Computed values

Task: estimate the HSE06 result for the (11-20) surface of Al2NP (P3m1) (3.5 Å film).
Answer: electron affinity 2.71 eV

Q: What does PBE0@PBE give for an ordered Sn<sub>0.5</sub>Ge<sub>0.5</sub>O<sub>2</sub>(100) slab (P-42<sub>1</sub>m) (film thickness 9.3 Å)?
A: The electron affinity is 5.98 eV.

Q: What does PBE give for an ordered KCl<sub>0.6</sub>Br<sub>0.4</sub>(100) slab (Immm) (film thickness 4.5 Å)?
A: The electron affinity is 0.78 eV.

Q: What does rSCAN give for a rock-salt aluminum nitride(001) slab (film thickness 4.0 Å)?
A: The electron affinity is 1.67 eV.
Experimentally, AlN (phase not stated) has an electron affinity of 1.9 eV (clean surface, approximate).

Task: estimate the PBEsol result for the (001) surface of pyrite-type CdS2 (Pa-3) (15.7 Å film) (remark: doubtful: the k-points may have missed a band edge, or a crossing of bands).
Answer: electron affinity 3.77 eV

Task: estimate the HSE06@PBE result for a 2D slab of ordered Cd<sub>0.5</sub>Zn<sub>0.5</sub>Br<sub>2</sub> (C2/m) (1-layer).
Answer: electron affinity 3.39 eV

Q: What does PBE give for a GeSiCSn(11-20) slab (R3m) (film thickness 7.5 Å)?
A: The electron affinity is 4.28 eV.

Task: estimate the PBE result for an ordered Sn<sub>0.5</sub>Si<sub>0.5</sub>O<sub>2</sub>(010) slab (Cmmm) (film thickness 6.5 Å).
Answer: electron affinity 5.99 eV

Q: What does WC give for the (0001) surface of Rb3Bi (P63/mmc) (5.8 Å film)?
A: The electron affinity is 0.83 eV.

Task: estimate the r2SCAN result for an AlGaScN<sub>3</sub>(11-20) slab (P3m1) (film thickness 8.1 Å).
Answer: electron affinity 2.46 eV

Task: estimate the PBEsol result for the (11-20) surface of MgLa2TiO6 (R-3) (8.4 Å film).
Answer: electron affinity 2.82 eV

Q: What does PBEsol give for the (101) surface of TlSe-type InTlTe2 (I4/mcm) (8.1 Å film) (remark: doubtful: the cells may differ in a second way, such as a distortion that only some of them made, so their differences needn't come from the stated change)?
A: The electron affinity is 3.55 eV.

Q: What does LDA give for an ordered Ge<sub>0.5</sub>Si<sub>0.5</sub>O<sub>2</sub>(010) slab (Cmmm) (film thickness 6.1 Å)?
A: The electron affinity is 5.84 eV.

Task: estimate the r2SCAN+D3(BJ) result for a 2D slab of ordered GaSe<sub>0.5</sub>S<sub>0.5</sub> (C2/m) (layer count 2).
Answer: electron affinity 3.63 eV

Q: What does r2SCAN give for an α-lithium oxide(111) slab (film thickness 7.9 Å)?
A: The electron affinity is 0.68 eV.

Q: What does HSE06@PBE give for a sheet of Al5Ga3Te4Se4 (remark: doubtful)?
A: The electron affinity is 3.55 eV.

Task: estimate the LDA result for a 2D slab of ordered WS<sub>1.5</sub>Se<sub>0.5</sub> (P2<sub>1</sub>/m) (1-layer) (remark: doubtful).
Answer: electron affinity 3.81 eV

Q: What does LDA give for an ordered In<sub>0.5</sub>Ga<sub>0.5</sub>Sb(11-20) slab (P3m1) (film thickness 8.9 Å)?
A: The electron affinity is 3.98 eV.

Q: What does PBEsol give for a (100) slab of TiSiO<sub>4</sub> (titanium orthosilicate) (Cmmm) (film thickness 6.2 Å)?
A: The electron affinity is 4.64 eV.

Task: estimate the HSE03 result for a 2D slab of ordered Hg<sub>0.5</sub>Zn<sub>0.5</sub>Cl<sub>2</sub>.
Answer: electron affinity 4.69 eV

Task: estimate the PBEsol result for the (010) surface of SnSi7 (Cmm2) (4.8 Å film, hydrogen-capped).
Answer: electron affinity 4.07 eV

Task: estimate the HSE06 result for a 2D slab of BN (boron nitride).
Answer: electron affinity 0.95 eV

Q: What does r2SCAN give for a SnSeS(110) slab (Imma) (film thickness 5.3 Å)?
A: The electron affinity is 4.67 eV.

Task: estimate the PBE+U result for an ordered Hf<sub>0.5</sub>Ti<sub>0.5</sub>O<sub>2</sub>(100) slab (C2/m) (film thickness 18.3 Å).
Answer: electron affinity 2.95 eV